Simulation summary

r²SCAN+rVV10 gives MgTl3Li3Cl8 in R-3m an in-plane electron effective mass m*_ab of 0.41 mₑ and an electron effective mass along c of 0.52 mₑ.
r²SCAN+rVV10 gives SnH4 in C2/c an electron mass 2° off the a-axis of 0.43 mₑ, a m_e* along b of 0.54 mₑ and an electron effective mass m_e* at 2° from the (001) normal of 0.75 mₑ.
r2SCAN gives Cu8O8(NO3) in Fmm2 a ρ_calc of 5.52 g/cc.
r²SCAN+rVV10 predicts that UCl3F in C2/m has an average volume per atom of 23.3 Å³/atom.
r2SCAN predicts that Rb2F3 in Cmc21 has a NN F–F separation of 2.02 Å and a shortest Rb–F bond length of 2.77 Å.
r2SCAN gives SrN3F in P2_1/m an E(VB) − E(VB−1) of 0.01 eV.
r²SCAN+rVV10 gives K2SeS3 in P21/c an EFG V_zz (Se) of -28.3 ×10²¹ V/m² and an EFG asymmetry parameter η at the Se site of 0.09.
r2SCAN gives PtIrMo in Imm2 a shortest Mo–Ir bond length of 2.71 Å and a shortest Ir–Pt bond length of 2.73 Å.
r2SCAN predicts that V2WMo in Fm-3m has a density of states at the Fermi energy of 0.72 per eV per atom.
r²SCAN+rVV10 gives Rb2HfS4 in Pbca an energy above the convex hull of 0.0 meV/atom, an atomization energy per atom of 4.47 eV per atom, a ρ_calc of 4.15 g/cc and a formation enthalpy with spin-orbit coupling of -1.520 eV per atom.
r²SCAN+rVV10 shifted to the HSE06 gap predicts that MgCa3Br8 in R-3m has a direct-transition absorption onset at α = 1 × 10⁴ cm⁻¹ of 5.51 eV, a calculated absorption onset relative to the band gap of 0.34 eV, a direct-transition absorption onset at α = 10 × 10⁴ cm⁻¹ of 6.36 eV, a direct contribution to the absorption coefficient at 589 nm of 0.00 per μm and an ideal solar cell efficiency for a 0.5 μm thick absorber with direct absorption only of 0.0 %.
r²SCAN+rVV10 predicts that PaBeCsSe4 in P2_1/m has a shortest Be–Se bond length of 2.20 Å, a shortest Pa–Se bond length of 2.74 Å and a shortest Cs–Se bond length of 3.45 Å.
r2SCAN gives MoTiAs2 in Pmc2_1 a shortest Ti–As bond length of 2.50 Å and a shortest Mo–As bond length of 2.52 Å.
r²SCAN+rVV10 gives TlHBr in Immm an electron effective mass m* (in-plane) of 0.34 mₑ, a density of states effective mass for electrons of 1.1 mₑ, an effective density of states at the conduction band edge at 300 K of 2.8e+19 cm^-3, a splitting between the lowest and second-lowest conduction bands of 0.58 eV, an effective mass of holes of 0.73 mₑ and an in-plane hole effective mass of 0.49 mₑ.
r2SCAN predicts that Ru2ZrAl in Fm-3m has an ε_2^inter(0.5 eV) of 65, an ε_2^inter(0.75 eV) of 22, an ε_2^inter(1 eV) of 14, an ε_2^inter(1.25 eV) of 8.9, an ε_2^inter(1.5 eV) of 11 and an ε_2^inter(2 eV) of 21.
r2SCAN gives SnBaB12 in Fm-3m an EFG V_zz (Ba) of 0.00 ×10²¹ V/m², an EFG V_zz (Sn) of 0.00 ×10²¹ V/m², an EFG V_zz (B) of -1.13 ×10²¹ V/m², an EFG asymmetry parameter η at the B site of 0.10, a magnitude of the B quadrupole coupling constant of 1.11 MHz and a B NQR frequency ν_NQR (highest line) of 0.554 MHz.
r2SCAN predicts that InMn5Ti6 in Immm has an average volume per atom of 15.6 Å³/atom.
HSE06 predicts that CeRa2O4 in Pbam has a calculated electronic band gap of 3.93 eV.
r2SCAN predicts that BaNiRuAs2 in I-4m2 has a 400–700 nm absorption cross section per volume of a sphere in water in the small-particle limit of 19 μm²/μm³ and a 700–1350 nm absorption cross section per volume of a sphere in water in the small-particle limit of 8.8 μm²/μm³.
r2SCAN predicts that SnAg2F6 in P2_1/c has a ΔH_f of -2.04 eV per atom.
r²SCAN+rVV10 predicts that CdTl2I2F2 in I4/mmm has a mean Bader basin volume V_Bader of Tl of 27.6 Å³, a mean Bader basin volume V_Bader of Cd of 15.5 Å³, a mean Bader basin volume V_Bader of I of 42.7 Å³ and a mean Bader basin volume V_Bader of F of 13.9 Å³.
r2SCAN predicts that MoZrN2 in Pnma has an ε_1 at 633 nm of 12 and an Im(ε) at 633 nm of 13.
r2SCAN predicts that SnGa3Ba in I4mm has a number of 5p electrons per barium atom in filled states of 5.9, a mean energy of the filled barium 5p states measured from the Fermi level of -14.24 eV, a number of 4s electrons per gallium atom in filled states of 1.2, a mean energy of the filled gallium 4s states measured from the Fermi level of -6.33 eV, a number of 4p electrons per gallium atom in filled states of 2.2 and a mean energy of the filled gallium 4p states measured from the Fermi level of -3.49 eV.
r2SCAN predicts that MoTa4S8 in P6_3/mmc has an average QTAIM charge of Ta of 1.66 e, an average QTAIM charge of Mo of 1.38 e and an average QTAIM charge of S of -1.00 e.